DFT results

When the barium gallium zirconium chloride BaGa2ZrCl8 (No. 10) is calculated with r2SCAN+rVV10, the in-plane electron effective mass is 3.4 m_0, the conduction-band density-of-states effective mass is 4.0 m_0, the effective conduction band density of states (300 K) is 2e+20 per cm³, the splitting between the lowest and second-lowest conduction bands is 0.08 eV, the effective hole mass is 1.2 m_0 and the in-plane hole mass is 0.94 m_0. We ran r2SCAN+rVV10 on Zn2(O2)F4 (No. 12) and found that its in-plane electron effective mass is 4.8 m_0, its conduction-band density-of-states effective mass is 7.7 m_0, its effective conduction band density of states (300 K) is 5.3e+20 per cm³, its spacing of the two lowest conduction bands in the spin channel of the CBM is 0.25 eV, its effective hole mass is 14 m_0 and its in-plane hole mass is 9.0 m_0. We ran r2SCAN+rVV10 on the indium aluminum sulfide InAlS3 (No. 36) and found that its in-plane electron effective mass is 0.53 m_0, its conduction-band density-of-states effective mass is 0.95 m_0, its effective conduction band density of states (300 K) is 2.3e+19 per cm³, its splitting between the lowest and second-lowest conduction bands is 0.60 eV, its effective hole mass is 1.2 m_0 and its in-plane hole mass is 1.9 m_0. When SbS2 (C2/m) is calculated with r2SCAN+rVV10, the in-plane electron effective mass is 0.57 m_0, the conduction-band density-of-states effective mass is 0.67 m_0, the effective conduction band density of states (300 K) is 1.4e+19 per cm³, the splitting between the lowest and second-lowest conduction bands is 1.34 eV, the effective hole mass is 0.67 m_0 and the in-plane hole mass is 0.55 m_0. We ran r2SCAN+U+rVV10 on the cobalt tin bromide CoSnBr6 (No. 15) and found that its in-plane electron effective mass is 2.0 m_0, its conduction-band density-of-states effective mass is 4.7 m_0, its effective conduction band density of states (300 K) is 2.6e+20 per cm³, its spacing of the two lowest conduction bands in the spin channel of the CBM is 0.09 eV, its effective hole mass is 4.2 m_0 and its in-plane hole mass is 2.9 m_0. When C2H6CsF2Ga (No. 15) is calculated with r2SCAN+rVV10, the in-plane electron effective mass is 0.57 m_0, the conduction-band density-of-states effective mass is 0.55 m_0, the effective conduction band density of states (300 K) is 1e+19 per cm³, the splitting between the lowest and second-lowest conduction bands is 1.33 eV, the effective hole mass is 9.2 m_0 and the in-plane hole mass is 12 m_0. We ran r2SCAN+rVV10 on YSbI6 (No. 5) and found that its in-plane electron effective mass is 1.8 m_0, its conduction-band density-of-states effective mass is 2.4 m_0, its effective conduction band density of states (300 K) is 9.3e+19 per cm³, its splitting between the lowest and second-lowest conduction bands is 0.17 eV, its effective hole mass is 1.2 m_0 and its in-plane hole mass is 1.2 m_0. We ran r2SCAN+rVV10 on Sr(SH)Cl (No. 12) and found that its in-plane electron effective mass is 0.82 m_0, its conduction-band density-of-states effective mass is 2.1 m_0, its effective conduction band density of states (300 K) is 7.5e+19 per cm³, its splitting between the lowest and second-lowest conduction bands is 0.72 eV, its effective hole mass is 4.8 m_0 and its in-plane hole mass is 3.8 m_0.